Relaxed structures from a DFT study of P on Pt's site at the 1/2⟨110⟩ 60° dislocation in Pt (Fm-3m)

They can include metastable forms and reference structures, such as a clean host or a free molecule. Learned potentials proposed many of the starting structures, and made any amorphous part.

The defect in the dipole's cell (PPt629), relaxed in PBEsol with the first 411 atoms held:
630
Lattice="42.2779 0 -0.6929 1.1936 27.1104 0.6847 0 0 8.3149" pbc="T T T"
Pt 19.886 1.14 -0.294
Pt 40.86 10.074 -0.264
Pt 42.398 12.442 -0.335
Pt 14.929 1.365 -0.198
Pt 28.166 5.28 -0.194
Pt 23.306 5.441 -0.23
Pt 25.012 7.633 -0.173
Pt 39.349 7.726 -0.17
Pt 36.134 9.88 -0.16
Pt 41.211 3.319 -0.053
Pt 33.006 5.25 -0.098
Pt 37.839 5.403 -0.083
Pt 29.799 7.508 -0.136
Pt 34.577 7.553 -0.115
Pt 39.685 1.034 0.012
Pt 36.293 3.096 -0.031
Pt 6.497 8.136 0.16
Pt 19.104 19.406 0.208
Pt 3.283 10.302 0.276
Pt 1.832 7.935 0.397
Pt 19.376 26.111 0.375
Pt 3.902 3.552 0.641
Pt 0.425 5.613 0.55
Pt 2.385 1.282 0.67
Pt 5.384 5.79 0.67
Pt 7.409 1.505 0.841
Pt 42.799 23.824 0.782
Pt 41.306 21.53 0.872
Pt 17.409 1.259 1.143
Pt 24.053 3.176 1.091
Pt 40.049 12.33 1.115
Pt 41.607 14.702 1.062
Pt 12.444 1.446 1.191
Pt 19.124 3.394 1.151
Pt 9.064 3.68 1.159
Pt 30.59 5.237 1.244
Pt 25.738 5.352 1.16
Pt 20.866 5.542 1.173
Pt 15.929 5.752 1.247
Pt 27.405 7.556 1.227
Pt 22.625 7.728 1.214
Pt 41.734 7.829 1.162
Pt 38.498 9.97 1.181
Pt 33.849 3.011 1.324
Pt 14.135 3.605 1.255
Pt 35.419 5.313 1.308
Pt 40.266 5.507 1.277
Pt 10.762 5.854 1.346
Pt 32.19 7.507 1.269
Pt 36.963 7.631 1.253
Pt 17.899 7.949 1.26
Pt 13.284 8.148 1.343
Pt 24.306 9.941 1.27
Pt 19.616 10.17 1.302
Pt 37.2 0.908 1.405
Pt 42.171 1.156 1.377
Pt 38.747 3.204 1.353
Pt 8.763 8.133 1.436
Pt 14.958 10.408 1.369
Pt 21.236 12.392 1.36
Pt 16.558 12.638 1.411
Pt 2.049 26.11 1.411
Pt 7.009 26.345 1.436
Pt 10.299 10.499 1.458
Pt 11.866 12.784 1.473
Pt 18.149 14.861 1.467
Pt 13.451 15.044 1.499
Pt 8.742 15.061 1.545
Pt 15.062 17.283 1.539
Pt 10.327 17.362 1.539
Pt 7.154 19.589 1.536
Pt 3.893 21.74 1.505
Pt 8.726 21.892 1.52
Pt 5.439 24.047 1.453
Pt 5.625 10.413 1.583
Pt 7.17 12.741 1.56
Pt 4.032 14.919 1.631
Pt 5.595 17.263 1.58
Pt 2.381 19.417 1.591
Pt 16.719 19.502 1.596
Pt 11.931 19.631 1.558
Pt 13.566 21.857 1.617
Pt 10.327 24.161 1.561
Pt 4.186 8.041 1.68
Pt 0.937 10.184 1.742
Pt 2.468 12.557 1.679
Pt 0.869 17.07 1.684
Pt 18.426 21.693 1.653
Pt 15.229 24.049 1.711
Pt 11.971 26.372 1.709
Pt 16.908 26.219 1.792
Pt 2.878 5.714 1.933
Pt 1.406 3.435 2.005
Pt 4.893 1.414 2.082
Pt 41.839 25.987 2.124
Pt 6.46 3.672 2.175
Pt 42.273 19.314 2.337
Pt 42.398 12.442 2.437
Pt 19.886 1.14 2.478
Pt 9.943 1.492 2.474
Pt 21.594 3.28 2.498
Pt 23.306 5.441 2.541
Pt 40.859 10.074 2.507
Pt 14.929 1.365 2.573
Pt 16.637 3.508 2.587
Pt 28.166 5.28 2.577
Pt 18.411 5.65 2.59
Pt 8.079 5.824 2.644
Pt 29.799 7.508 2.636
Pt 25.012 7.633 2.599
Pt 39.349 7.726 2.602
Pt 20.252 7.835 2.617
Pt 36.134 9.88 2.612
Pt 36.293 3.096 2.741
Pt 41.211 3.319 2.719
Pt 11.615 3.668 2.662
Pt 33.006 5.25 2.674
Pt 37.839 5.403 2.688
Pt 13.394 5.828 2.683
Pt 34.577 7.553 2.657
Pt 15.576 8.061 2.684
Pt 21.955 10.049 2.667
Pt 17.285 10.295 2.717
Pt 39.685 1.034 2.783
Pt 11.017 8.177 2.773
Pt 12.629 10.482 2.798
Pt 18.898 12.518 2.77
Pt 14.214 12.732 2.826
Pt 2.986 23.939 2.84
Pt 4.534 26.236 2.789
Pt 6.497 8.136 2.932
Pt 7.97 10.47 2.898
Pt 9.519 12.784 2.899
Pt 15.803 14.967 2.87
Pt 11.096 15.078 2.904
Pt 17.423 17.193 2.923
Pt 7.96 17.331 2.938
Pt 12.695 17.344 2.923
Pt 4.767 19.512 2.939
Pt 9.541 19.634 2.925
Pt 1.466 21.637 2.916
Pt 6.312 21.83 2.886
Pt 11.142 21.902 2.95
Pt 7.883 24.131 2.87
Pt 9.486 26.403 2.935
Pt 3.283 10.302 3.048
Pt 4.817 12.664 3.001
Pt 6.387 15.004 2.968
Pt 3.231 17.173 3.01
Pt 19.104 19.406 2.98
Pt 14.325 19.58 2.967
Pt 15.994 21.783 3.035
Pt 12.779 24.121 3.044
Pt 1.679 14.814 3.077
Pt 17.681 23.958 3.103
Pt 19.376 26.111 3.147
Pt 1.832 7.935 3.169
Pt 14.443 26.308 3.173
Pt 0.425 5.613 3.322
Pt 2.385 1.282 3.441
Pt 3.902 3.552 3.412
Pt 5.385 5.79 3.442
Pt 7.409 1.505 3.613
Pt 41.306 21.53 3.643
Pt 42.799 23.824 3.553
Pt 41.607 14.702 3.833
Pt 17.409 1.259 3.915
Pt 24.053 3.176 3.863
Pt 19.124 3.394 3.923
Pt 9.064 3.68 3.931
Pt 25.738 5.352 3.931
Pt 20.866 5.543 3.944
Pt 41.734 7.829 3.933
Pt 40.049 12.33 3.886
Pt 12.444 1.446 3.963
Pt 14.135 3.605 4.027
Pt 30.59 5.237 4.016
Pt 40.266 5.507 4.048
Pt 15.929 5.752 4.018
Pt 32.19 7.507 4.04
Pt 27.405 7.556 3.998
Pt 36.963 7.631 4.025
Pt 22.625 7.728 3.986
Pt 17.9 7.949 4.032
Pt 24.306 9.941 4.042
Pt 38.498 9.97 3.953
Pt 42.171 1.156 4.149
Pt 33.849 3.011 4.096
Pt 38.747 3.204 4.125
Pt 35.419 5.313 4.079
Pt 10.763 5.854 4.118
Pt 13.284 8.148 4.114
Pt 19.616 10.17 4.074
Pt 14.958 10.408 4.14
Pt 21.236 12.392 4.132
Pt 37.2 0.908 4.177
Pt 8.763 8.133 4.208
Pt 10.299 10.499 4.23
Pt 16.558 12.638 4.183
Pt 11.866 12.784 4.245
Pt 18.149 14.861 4.239
Pt 5.439 24.047 4.225
Pt 2.049 26.11 4.182
Pt 7.009 26.345 4.208
Pt 7.17 12.741 4.331
Pt 13.451 15.044 4.271
Pt 8.742 15.061 4.316
Pt 15.062 17.283 4.311
Pt 10.327 17.362 4.311
Pt 7.153 19.589 4.308
Pt 11.931 19.631 4.33
Pt 3.893 21.74 4.277
Pt 8.726 21.892 4.292
Pt 10.327 24.161 4.332
Pt 5.625 10.413 4.355
Pt 2.468 12.557 4.45
Pt 4.032 14.919 4.403
Pt 5.595 17.263 4.352
Pt 2.381 19.417 4.362
Pt 16.719 19.502 4.367
Pt 18.426 21.693 4.425
Pt 13.566 21.857 4.389
Pt 4.186 8.041 4.452
Pt 0.937 10.184 4.514
Pt 0.869 17.07 4.456
Pt 15.229 24.049 4.482
Pt 11.971 26.372 4.48
Pt 16.908 26.219 4.564
Pt 2.878 5.714 4.705
Pt 1.406 3.435 4.777
Pt 4.894 1.414 4.854
Pt 6.46 3.672 4.947
Pt 41.839 25.987 4.895
Pt 42.273 19.314 5.109
Pt 19.886 1.14 5.25
Pt 9.943 1.492 5.246
Pt 42.398 12.442 5.208
Pt 14.929 1.365 5.345
Pt 21.594 3.28 5.27
Pt 28.166 5.28 5.349
Pt 23.306 5.441 5.313
Pt 40.859 10.074 5.279
Pt 16.638 3.508 5.359
Pt 11.615 3.668 5.433
Pt 33.006 5.25 5.445
Pt 18.412 5.65 5.362
Pt 8.079 5.824 5.416
Pt 29.799 7.508 5.408
Pt 25.012 7.633 5.37
Pt 34.577 7.553 5.428
Pt 39.349 7.726 5.373
Pt 20.252 7.835 5.389
Pt 36.134 9.88 5.384
Pt 21.955 10.049 5.439
Pt 36.293 3.096 5.513
Pt 41.211 3.319 5.491
Pt 37.839 5.403 5.46
Pt 13.394 5.828 5.455
Pt 15.576 8.061 5.456
Pt 11.017 8.177 5.545
Pt 17.285 10.295 5.489
Pt 18.898 12.518 5.542
Pt 39.685 1.034 5.555
Pt 12.629 10.482 5.569
Pt 14.214 12.732 5.597
Pt 15.803 14.967 5.641
Pt 2.986 23.939 5.612
Pt 7.883 24.131 5.642
Pt 4.534 26.236 5.56
Pt 6.497 8.136 5.703
Pt 7.97 10.47 5.67
Pt 9.519 12.784 5.67
Pt 6.387 15.004 5.739
Pt 11.096 15.078 5.675
Pt 17.423 17.193 5.695
Pt 7.96 17.331 5.71
Pt 12.695 17.344 5.695
Pt 4.767 19.512 5.711
Pt 9.541 19.634 5.697
Pt 14.325 19.58 5.739
Pt 1.465 21.637 5.688
Pt 6.312 21.83 5.658
Pt 11.142 21.902 5.722
Pt 9.486 26.403 5.706
Pt 3.283 10.302 5.819
Pt 4.817 12.664 5.772
Pt 1.679 14.814 5.848
Pt 3.231 17.173 5.782
Pt 19.104 19.406 5.751
Pt 15.994 21.783 5.807
Pt 12.779 24.121 5.815
Pt 1.832 7.935 5.94
Pt 17.68 23.958 5.875
Pt 19.376 26.111 5.919
Pt 14.443 26.308 5.944
Pt 0.425 5.613 6.093
Pt 2.385 1.282 6.213
Pt 3.902 3.552 6.184
Pt 5.385 5.79 6.213
Pt 42.799 23.824 6.325
Pt 7.409 1.505 6.384
Pt 41.306 21.53 6.415
Pt 24.053 3.176 6.634
Pt 41.607 14.702 6.605
Pt 17.409 1.259 6.687
Pt 12.444 1.446 6.735
Pt 19.124 3.394 6.695
Pt 9.064 3.68 6.702
Pt 25.738 5.352 6.703
Pt 20.866 5.543 6.716
Pt 41.734 7.829 6.705
Pt 38.498 9.97 6.725
Pt 40.049 12.33 6.658
Pt 14.135 3.605 6.798
Pt 30.59 5.237 6.788
Pt 40.266 5.507 6.82
Pt 15.929 5.752 6.79
Pt 32.19 7.507 6.812
Pt 27.405 7.556 6.77
Pt 36.963 7.631 6.797
Pt 22.625 7.728 6.758
Pt 17.9 7.949 6.803
Pt 24.306 9.941 6.814
Pt 19.616 10.17 6.846
Pt 37.2 0.908 6.948
Pt 42.171 1.156 6.921
Pt 33.849 3.011 6.867
Pt 38.747 3.204 6.897
Pt 35.419 5.313 6.851
Pt 10.762 5.854 6.889
Pt 13.284 8.148 6.886
Pt 14.958 10.408 6.912
Pt 21.236 12.392 6.904
Pt 8.763 8.133 6.98
Pt 10.299 10.499 7.002
Pt 16.558 12.638 6.954
Pt 11.866 12.784 7.017
Pt 18.149 14.861 7.011
Pt 13.451 15.044 7.042
Pt 3.893 21.74 7.048
Pt 5.439 24.047 6.996
Pt 2.049 26.11 6.954
Pt 7.009 26.345 6.979
Pt 5.625 10.413 7.126
Pt 7.17 12.741 7.103
Pt 8.742 15.061 7.088
Pt 5.595 17.263 7.123
Pt 15.062 17.283 7.083
Pt 10.327 17.362 7.083
Pt 2.381 19.417 7.134
Pt 16.719 19.502 7.139
Pt 7.153 19.589 7.08
Pt 11.931 19.631 7.101
Pt 8.726 21.892 7.063
Pt 10.327 24.161 7.104
Pt 4.186 8.041 7.224
Pt 2.468 12.557 7.222
Pt 4.032 14.919 7.174
Pt 0.869 17.07 7.227
Pt 18.426 21.693 7.196
Pt 13.566 21.857 7.16
Pt 0.937 10.184 7.286
Pt 15.229 24.049 7.254
Pt 16.908 26.219 7.336
Pt 11.971 26.372 7.252
Pt 1.406 3.435 7.549
Pt 2.878 5.714 7.477
Pt 4.893 1.414 7.625
Pt 6.46 3.672 7.718
Pt 41.839 25.987 7.667
Pt 42.273 19.314 7.88
Pt 9.943 1.492 8.018
Pt 21.594 3.28 8.042
Pt 16.637 3.508 8.131
Pt 18.411 5.65 8.134
Pt 11.615 3.668 8.205
Pt 8.079 5.824 8.187
Pt 13.393 5.828 8.227
Pt 20.252 7.835 8.16
Pt 15.576 8.061 8.227
Pt 21.955 10.049 8.211
Pt 11.017 8.177 8.317
Pt 17.285 10.295 8.261
Pt 12.629 10.482 8.341
Pt 18.898 12.518 8.314
Pt 4.533 26.236 8.332
Pt 7.97 10.47 8.442
Pt 14.214 12.732 8.369
Pt 9.519 12.784 8.442
Pt 15.803 14.967 8.413
Pt 11.096 15.078 8.447
Pt 6.312 21.83 8.429
Pt 2.986 23.939 8.384
Pt 7.883 24.131 8.414
Pt 4.817 12.664 8.544
Pt 6.387 15.004 8.511
Pt 17.423 17.193 8.467
Pt 7.96 17.331 8.482
Pt 12.695 17.344 8.467
Pt 4.767 19.512 8.483
Pt 9.541 19.634 8.468
Pt 14.325 19.58 8.511
Pt 1.465 21.637 8.46
Pt 11.142 21.902 8.493
Pt 9.485 26.403 8.478
Pt 1.679 14.814 8.62
Pt 3.231 17.173 8.554
Pt 15.994 21.783 8.578
Pt 17.68 23.958 8.647
Pt 12.779 24.121 8.587
Pt 14.443 26.308 8.716
Pt 24.84 0.913 -0.334
Pt 29.785 0.737 -0.16
Pt 26.515 3.075 -0.243
Pt 37.699 12.233 -0.218
Pt 34.556 14.412 -0.157
Pt 31.404 2.981 -0.106
Pt 26.665 9.844 -0.116
Pt 31.405 9.775 -0.118
Pt 28.273 12.078 -0.076
Pt 32.99 12.079 -0.129
Pt 29.854 14.333 -0.054
Pt 31.394 16.621 -0.08
Pt 34.738 0.825 -0.006
Pt 23.573 12.268 -0.045
Pt 25.159 14.487 0.015
Pt 20.489 14.74 0.062
Pt 26.756 16.707 0.062
Pt 22.108 16.964 0.124
Pt 28.384 18.943 0.115
Pt 23.816 19.185 0.177
Pt 25.79 21.38 0.209
Pt 27.623 23.529 0.243
Pt 20.867 21.595 0.255
Pt 22.616 23.745 0.28
Pt 24.338 25.877 0.297
Pt 31.334 21.351 0.379
Pt 29.331 25.655 0.369
Pt 32.861 23.493 0.543
Pt 34.391 25.694 0.672
Pt 39.367 25.87 0.749
Pt 36.38 21.34 0.81
Pt 37.859 23.602 0.787
Pt 35.026 19.049 1.004
Pt 39.87 19.209 0.977
Pt 27.314 0.802 1.118
Pt 22.365 1.022 1.055
Pt 38.426 16.859 1.088
Pt 28.963 3.002 1.213
Pt 35.347 12.144 1.216
Pt 36.908 14.499 1.167
Pt 33.725 16.675 1.211
Pt 32.248 0.748 1.327
Pt 29.033 9.786 1.272
Pt 33.771 9.809 1.253
Pt 30.631 12.045 1.287
Pt 25.919 12.16 1.325
Pt 32.209 14.329 1.289
Pt 27.504 14.387 1.37
Pt 22.825 14.616 1.426
Pt 29.084 16.622 1.396
Pt 30.62 18.948 1.393
Pt 24.434 16.839 1.486
Pt 19.772 17.084 1.528
Pt 26.119 19.07 1.552
Pt 21.474 19.3 1.586
Pt 28.318 21.302 1.593
Pt 23.311 21.486 1.62
Pt 25.101 23.626 1.632
Pt 30.162 23.431 1.702
Pt 20.14 23.856 1.698
Pt 26.823 25.763 1.679
Pt 21.852 25.996 1.719
Pt 31.833 25.611 1.919
Pt 33.808 21.307 2.014
Pt 35.341 23.509 2.106
Pt 36.867 25.757 2.12
Pt 38.855 21.426 2.25
Pt 40.332 23.708 2.185
Pt 24.838 0.912 2.438
Pt 40.783 16.965 2.422
Pt 37.468 19.117 2.371
Pt 26.515 3.073 2.528
Pt 39.257 14.598 2.498
Pt 36.072 16.757 2.525
Pt 29.777 0.732 2.614
Pt 32.992 12.062 2.642
Pt 37.699 12.233 2.553
Pt 34.563 14.394 2.612
Pt 32.881 18.914 2.578
Pt 31.403 2.979 2.667
Pt 26.665 9.849 2.656
Pt 31.402 9.769 2.655
Pt 28.272 12.082 2.695
Pt 23.576 12.273 2.727
Pt 29.854 14.328 2.718
Pt 31.411 16.592 2.702
Pt 34.717 0.808 2.766
Pt 25.164 14.499 2.787
Pt 20.49 14.741 2.834
Pt 26.759 16.725 2.839
Pt 22.111 16.967 2.898
Pt 28.411 18.968 2.899
Pt 23.827 19.189 2.966
Pt 31.068 21.26 3.039
Pt 25.775 21.377 2.986
Pt 20.86 21.594 3.027
Pt 27.603 23.517 3.011
Pt 22.609 23.745 3.051
Pt 29.316 25.647 3.146
Pt 24.334 25.876 3.068
Pt 32.738 23.411 3.333
Pt 34.331 25.649 3.441
Pt 39.36 25.87 3.519
Pt 36.395 21.356 3.572
Pt 37.853 23.607 3.557
Pt 39.87 19.21 3.74
Pt 22.364 1.022 3.827
Pt 35.192 19.01 3.819
Pt 27.311 0.8 3.892
Pt 36.909 14.494 3.939
Pt 38.421 16.86 3.856
Pt 28.961 3 3.985
Pt 29.033 9.79 4.044
Pt 33.77 9.808 4.026
Pt 35.348 12.137 3.989
Pt 33.752 16.624 3.999
Pt 32.24 0.738 4.096
Pt 30.63 12.048 4.062
Pt 25.921 12.166 4.097
Pt 32.209 14.32 4.053
Pt 27.507 14.4 4.144
Pt 30.69 18.884 4.137
Pt 22.827 14.62 4.197
Pt 29.088 16.642 4.179
Pt 24.449 16.852 4.262
Pt 19.772 17.084 4.299
Pt 28.337 21.283 4.336
Pt 26.199 19.085 4.352
Pt 21.473 19.301 4.356
Pt 23.307 21.491 4.392
Pt 25.096 23.628 4.404
Pt 30.151 23.392 4.497
Pt 20.14 23.856 4.471
Pt 26.819 25.761 4.451
Pt 21.851 25.997 4.491
Pt 31.818 25.591 4.693
Pt 33.899 21.286 4.767
Pt 35.345 23.517 4.872
Pt 36.861 25.76 4.888
Pt 38.866 21.426 5.022
Pt 40.333 23.709 4.955
Pt 24.839 0.912 5.209
Pt 40.78 16.964 5.192
Pt 37.508 19.108 5.169
Pt 26.514 3.076 5.299
Pt 37.699 12.231 5.326
Pt 39.257 14.597 5.268
Pt 36.079 16.75 5.316
Pt 32.928 18.891 5.293
Pt 29.779 0.73 5.385
Pt 31.403 2.978 5.438
Pt 26.665 9.848 5.426
Pt 31.404 9.774 5.427
Pt 32.99 12.073 5.42
Pt 34.56 14.396 5.389
Pt 34.723 0.813 5.535
Pt 28.273 12.085 5.466
Pt 23.574 12.272 5.497
Pt 29.858 14.343 5.49
Pt 31.404 16.637 5.497
Pt 25.162 14.499 5.555
Pt 20.49 14.741 5.605
Pt 26.782 16.738 5.615
Pt 22.112 16.967 5.667
Pt 28.645 18.993 5.744
Pt 23.829 19.192 5.72
Pt 31.268 21.156 5.746
Pt 25.797 21.389 5.753
Pt 20.866 21.595 5.8
Pt 27.615 23.519 5.772
Pt 22.615 23.746 5.825
Pt 24.337 25.878 5.84
Pt 29.323 25.64 5.917
Pt 32.788 23.408 6.1
Pt 34.351 25.661 6.212
Pt 36.411 21.344 6.343
Pt 37.864 23.607 6.325
Pt 39.367 25.871 6.29
Pt 39.88 19.208 6.52
Pt 22.365 1.022 6.599
Pt 38.425 16.858 6.634
Pt 35.151 19.014 6.627
Pt 27.314 0.804 6.661
Pt 36.909 14.495 6.712
Pt 28.962 3.002 6.755
Pt 29.034 9.789 6.815
Pt 33.771 9.811 6.798
Pt 30.631 12.054 6.832
Pt 35.346 12.145 6.763
Pt 32.204 14.354 6.826
Pt 33.73 16.678 6.79
Pt 32.25 0.746 6.867
Pt 25.918 12.158 6.867
Pt 27.497 14.379 6.912
Pt 29.104 16.628 6.944
Pt 22.826 14.616 6.968
Pt 24.44 16.839 7.026
Pt 19.771 17.083 7.07
Pt 26.145 19.069 7.069
Pt 21.473 19.301 7.126
Pt 28.337 21.332 7.133
Pt 23.322 21.49 7.162
Pt 30.197 23.403 7.243
Pt 25.111 23.631 7.177
Pt 20.142 23.856 7.242
Pt 26.829 25.764 7.223
P 30.274 19.829 7.331
Pt 21.854 25.996 7.263
Pt 31.84 25.604 7.458
Pt 33.927 21.283 7.555
Pt 35.381 23.525 7.642
Pt 40.335 23.708 7.728
Pt 36.884 25.767 7.658
Pt 38.862 21.423 7.796
Pt 32.535 19.006 7.866
Pt 37.485 19.113 7.946
Pt 39.258 14.597 8.04
Pt 40.783 16.965 7.965
Pt 36.074 16.765 8.089
